formula, space group, case, theory, total magnetization of the cell [μB], highest spin magnetic moment among all atomic sites [μB]
Ru₂NaRb₃O₈, "P3̄m1, no. 164", "neutral Na self-interstitial (Naᵢ), cell size N_atoms = 28", DFT (PBEsol), 7, 0.845
FeZn₅Mg₂Se₄Te₄, "P3m1, no. 156", well-separated dopants, r2SCAN meta-GGA, 8, 3.466